Simulation summary

When an O atom (bonded to 2 In and 1 Ga; 3.53 Å from the defect) at an O vacancy holding one H (charge -1; as H on metal; the missing O was bonded to 3 In and 1 Zn; nearest metals Zn at 2.1 Å, In at 2.3 Å, In at 2.5 Å, In at 2.5 Å and In at 2.8 Å) in low-density non-crystalline InGaZnO₄ (mass density 5.53 g/cm³) is calculated with r2SCAN (remark: such values missed their lab check; a learned potential made the glass; it may ionize in a larger cell; metals trap two of the electrons, and in HSE06 such forms are almost never as stable as charge +1), the quadrupole coupling C_Q of ¹⁷O is 4.73 MHz and the field-gradient asymmetry η is 0.46.

When CH3OH adsorbed on Mo(110) precovered with 1.1 PhMe per nm² (1.75 nm² cell) is calculated with RPBE//rev-vdW-DF2 (remark: the same calculation in rev-vdW-DF2 missed its lab check on clean surfaces), the adsorption energy (negative if bound) is -0.15 eV.

We ran PBEsol ΔSCF on r2SCAN+rVV10 geometries on an N atom (bonded to 2 C, and to Zn of the surface) of intact adsorbed pyridine on fluorinated ZnO(101̄0) surface of wurtzite, 11.9 F per nm² (coverage 0.75 per nm²) (remark: its lab check passed, but had no case like this; the surface is metastable, as it has a lower form; a bond of the surface opens) and found that its core-level N 1s binding energy (from the vacuum level of the adsorbate-free surface, calibrated to one measured line) is 406.50 eV.

We ran harmonic transition-state theory on optB88-vdW//rev-vdW-DF2 on the reaction Ru(tmm)(CO)2* → Ru(CO)2* + tmm* on Al/Ru-terminated RuAl(110) (tmm: trimethylenemethane) (remark: the same calculation in rev-vdW-DF2 missed its lab check on barriers) and found that its log10 of the forward rate constant in s⁻¹ (200 °C) is 8.8, its log10 of the forward rate constant in s⁻¹ (300 °C) is 9.7, its log10 of the forward rate constant in s⁻¹ (400 °C) is 10.3 and its log10 of the backward rate constant in s⁻¹ (300 °C, per site at unit coverages) is 10.1.